First-principles data

At the r2SCAN level, the Co-Ni compound Co₂Ni₁₃ [No. 2] shows a site moments (Co) of 2.00 μB.
According to r2SCAN, FeCoRuGa [F-43m] has a site moments (Fe) of 3.06 μB, a site moments (Co) of 1.58 μB, a site moments (Ru) of 0.48 μB and a site moments (Ga) of -0.04 μB.
At the r²SCAN+U level, Rb2InPuCl6 [P21/c] shows a site moments (Pu) of 4.72 μB.
According to r²SCAN+U, manganese vanadium oxide (MnVO₄) [No. 7] has a site moments (Mn) of 3.31 μB and a site moments (V) of 0.18 μB.
According to r²SCAN+U, silver manganese fluoride (Ag₂MnF₆) [No. 12] has a site moments (Mn) of 2.58 μB.
At the r2SCAN level, MnAgAtO₆ [No. 149] shows a site moments (Ag) of 0.06 μB and a site moments (Mn) of 2.43 μB.
According to r²SCAN+U, rubidium vanadium fluoride (RbVF₄) [No. 15] has a site moments (V) of 1.52 μB.
According to r²SCAN+U, nickel protactinium ruthenium oxide (Ni₂PaRuO₈) [No. 65] has a site moments (Ni) of 1.63 μB and a site moments (Ru) of -0.43 μB.
At the r²SCAN+U level, InCrBF₆ [No. 1] shows a site moments (Cr) of 3.00 μB.
According to r²SCAN+rVV10, cesium manganese plutonium selenide (Cs₂MnPu₂Se₆) [No. 12] has a site moments (Mn) of 4.30 μB and a site moments (Pu) of 4.34 μB.
At the r2SCAN level, the La-Hf-Co compound LaHf₂Co₉ [No. 166] shows a site moments (La) of -0.22 μB and a site moments (Hf) of -0.35 μB.
At the r2SCAN level, the V-Cr-Co compound V₄CrCo [No. 123] shows a site moments (Cr) of 1.07 μB and a site moments (Co) of 1.43 μB.